LAK on r2SCAN geometries gives an O atom (bonded to 3 In and 1 Zn; 3.63 Å from the defect) at an O vacancy holding two H (charge +2; as one H on metal and a hydroxyl; the missing O was bonded to 4 In and 1 Zn; nearest metals Zn at 2.0 Å, In at 2.3 Å, In at 2.6 Å, In at 2.7 Å and In at 2.8 Å) in a-InZnO (In:Zn = 5:1) (remark: such values missed their lab check; a learned potential made the glass) a C_Q (e²qQ/h) of ¹⁷O of -2.52 MHz.
r2SCAN+rVV10 predicts that CF3COOH on NH-covered TiN(111) (θ = 1 ML NH, next-layer N sites) (molecular adsorbate, areal density 1.08 nm⁻²) (remark: an idealized termination) has a Bader charge on the adsorbate (net, positive for electron loss) of -0.09 e and a Φ(with adsorbate) − Φ(without adsorbate) of 1.18 eV.
r2SCAN-D4//ωB97X-D3(BJ) predicts that the gas-phase dissociation dmp → (CH3)2NCH2CHCH2 + H (parent molecule: 3-dimethylaminopropyl radical) (remark: not checked against measurements) has a D_0 of 1.60 eV.
r2SCAN+rVV10 predicts that Sn on Mo's site in free-standing monolayer 2H-MoTe2 (remark: such values missed their lab check) has a (0/1+) thermodynamic transition level above the valence band edge of 0.11 eV, a (0/1+) thermodynamic transition level below the conduction band edge of 1.06 eV, an ε(+1/0) − E_vac of -4.96 eV, a (1−/0) thermodynamic transition level above the valence band edge of 0.64 eV, a (1−/0) thermodynamic transition level below the conduction band edge of 0.54 eV and an ε(0/-1) − E_vac of -4.44 eV.
B2GP-PLYP-D3(BJ)//ωB97X-D3(BJ) gives the gas-phase dissociation AlMe2(dmae) → AlMe(dmae) + CH3 (dmae: 2-dimethylaminoethoxo) (remark: not checked against measurements) a D_0 of 3.64 eV.
vdW-DF2 predicts that N,N'-diisopropyl-N'',N''-dimethylguanidine adsorbed on bare Cu(111) (molecular adsorbate, areal density 0.67 nm⁻²) (remark: the same calculation in r2SCAN+rVV10 missed its lab check) has a ΔE_ads (negative means binding) of -0.68 eV.
DFT-r2SCAN predicts that the Si vacancy at the Si core of the basal 90° Shockley partial in silicon carbide (P6_3mc, hexagonal) (4H polytype, Burgers vector 1/3⟨1-100⟩, line along ⟨11-20⟩, glide plane (0001), core structure: glide set, with the single-period reconstruction, one defect per 12.3 Å of line) (remark: a neighbour fills the vacancy at the core or in the bulk) has a lowest-energy site to core center distance (q = +1) of 1.8 Å.
ωB97M-V/C-PCM//B3LYP-D4 predicts that the Ti(OH)3-OSi(OH)3 + HF2⁻ reaction in water (Ti–O bond breaking, Ti silicate cluster model) (with 3 extra explicit water molecules and 1 M etchant, route where the new group first attaches to the metal) (remark: this method missed its lab check; includes the metal's uptake of water; the metal may hold too few waters; forms with a further bridge, which can be much lower, were left out) has a free energy of the pre-reaction complex with respect to the isolated reactants at 25 °C of -9.6 kJ/mol, a G_rel of the 1st TS (forming Ti–F bond, 25 °C, zero at separated reactants) of 0.5 kJ/mol, a Gibbs energy change at 25 °C from the separated reactants to the first intermediate (bond uncleaved, metal bearing a new group other than water) of -31.3 kJ/mol, a Gibbs free energy of TS2 (Ti–F bond formation) relative to the separated reactants at 25 °C of -17.7 kJ/mol, a Gibbs free energy of the second intermediate (bond intact, new non-water ligand on the metal) relative to the separated reactants at 25 °C of -72.3 kJ/mol and a free energy at 25 °C of the third activated complex (2 hydrogen transfers) with the separated reactants taken as zero of -19.3 kJ/mol.
r2SCAN-D4/SMD//B3LYP-D4 gives the aqueous cleavage of the Si-O bond of Si(OH)2-O in the ring Si(OH)2O(SiH2O) (a cluster model of strained SiO2) by water (3 further explicit waters, in pure water, an alternative to the lowest path found, associative path) (remark: this method missed its lab check) a ΔG‡(25 °C, largest rise from reactants or any earlier minimum) of 21.0 kJ/mol.
DFT-PBEsol gives S substituting for Al at the coincidence interface of Al-terminated θ-CuAl2(001) with Ti(0001) (one solute atom per 1.08 nm², matched at 3:15 surface cells, rotated by 15°, Ti strained by 0.1% and -3.6%) (remark: the same calculation in r2SCAN missed its lab check; an idealized interface, with no sites tried inside the Ti; the partner has distorted; a lower, rearranged form isn't counted; the interface was relaxed in a higher electronic state; the conductor would break within itself first) a Rice-Wang strengthening energy per solute atom (positive = strengthening, negative = embrittling), solute remaining on the Ti surface of -1.52 eV.
DFT-r2SCAN gives SiGe (F-43m) with P on 3.12% of the Ge sites (7.3×10²⁰ cm⁻³) (ordered alloy, periodic array of neutral dopants, at the undoped r2SCAN lattice, no spin-orbit coupling) (remark: not checked against measurements) an E_c(L) − E_CBM in the undoped host of 0.421 eV and a change with doping in the height of the L valley above the conduction band edge of 0.007 eV.
ωB97M-V//r2SCAN+rVV10 predicts that the etch step (*Ge)(*Si)SiF2 + F2(g) → (*Si)SiF3 + *GeF (F2 breaking the Si-Ge back bond; once the site has reacted with 1 F2; Ge in place of one of the site's Si neighbours) on Si(100)(2×1)-F, one F atop each dimer atom (cell area 1.18 nm²) (remark: not checked against measurements; a ligand bridges two atoms, which the equation doesn't show) has a reaction energy from the separated reactants to the product of -7.07 eV.
r2SCAN+rVV10 gives the reaction MoCl5 → MoCl3* + Cl* + Cl* (in which further bonds part too) on bare TiSi2(001) in the C54 phase (supercell area of 1.57 nm²) (remark: other bonds change too; the slab has a lower form) a d_TS(Mo–Cl) of the bond cleaved in the reaction of 3.35 Å, a lower bound on the imaginary frequency of the transition state of 63 1/cm and a ZPE(TS) − ZPE(separated reactants) of 0.04 eV.
rev-vdW-DF2 predicts that the sublimation 1/2 Ga2(hmds)2(C7H17N2)2H2(s) → GaC13H36N3Si2(g) (C7H17N2 has SMILES CN(C)CC(C)(C)C[NH-]) (crystal of discrete molecules packed in P21/c, 2 f.u. in the primitive cell) (remark: this method missed its lab check on differences between like compounds; this functional's sublimation energies depend on the pseudopotentials) has an energy of sublimation in the static-lattice approximation of 160.2 kJ/mol and an enthalpy of sublimation at 298 K, estimated as the static sublimation energy minus 2RT of 155.2 kJ/mol.
RPBE ΔSCF on r2SCAN+rVV10 geometries gives a Mo atom (in ClMoO2; bonded to 2 O and Cl, and to 3 Mo of the surface) of reacted MoO2Cl2 (split into ClMo (on Mo), 2 × O (on Mo) and Cl (on Mo)) on pristine molybdenum (110) substrate (adsorption density 0.89 nm⁻²) (remark: not checked against measurements; other products may be lower; less sure for a transition metal in a compound) a Mo 3d5/2 core-level shift relative to Mo bonded to 2 O and 2 Cl in gas-phase MoO2Cl2 after adding the work function of the adsorbate-free surface of -6.94 eV.
RPBE predicts that cobalt disilicide (Fm-3m, cubic) (C1 (fluorite) structure, equal triaxial tension) (remark: not checked against measurements) has an ideal hydrostatic tensile strength (first maximum of the true stress) of 24.7 GPa and a mean linear engineering strain corresponding to the ideal strength of 14 %.